Computed values

orthorhombic intermetallic TiW(100) slab (space group Cmmm, orthorhombic), 9.4 Å thick layer; EAM (force field); surface energy γ: 2.25 J/m²
tetragonal lithium erbium oxide (LiErO$_{2}$) (space group I4$_{1}$/amd, tetragonal), (001) slab, 7.8 Å thick layer; DFT-PBE; average nearest-neighbor distance: 2.221 Å; separation of the film's two opposite outermost atomic planes: 5.728 Å; shortest interatomic distance: 2.214 Å
monoclinic palladium nickel iridium silicide (Pd$_{2}$Ni$_{3}$Ir$_{3}$Si$_{8}$) (space group Cm, monoclinic); RPBE; D(E) averaged from about 0.4 eV below to about 0.4 eV above E$_{F}$: 0.262 states/eV per atom
2H-copper gallium oxide(10$\bar{1}$0) slab (space group P6$_{3}$/mmc, hexagonal), 7.6 Å thick layer; DFT (LDA); ionization energy: 5.29 eV
epsilon-GaTe (space group P-6m2), sheet, 3 layers; PBE+D3(BJ); E$_{vac}$ − E$_{CBM}$: 4.06 eV
hexagonal vanadium disilicide(0001) slab, 6.3 Å thick layer; DFT-PBEsol; work function: 4.21 eV; vs measured: VSi2 (P6222): work function 3.2 eV (298 K)
tetragonal magnesium mercury telluride (MgHg$_{2}$Te$_{3}$) (space group I$\bar{4}$m2, tetragonal), (100) slab, 6.9 Å thick layer; HSE06@PBE; ionization energy: 5.48 eV
GaAlS3 (space group C2/m); DFT-r2SCAN (remark: doubtful); hole eff. mass (directional harmonic avg.): 0.521 m₀